DFT results

compound	space group	functional	average of the 12 shortest interatomic distances from the Ti site [Å]
monoclinic Co<sub>3</sub>MoRu<sub>3</sub>Ti	Pm, No. 6	GGA-PBE	2.643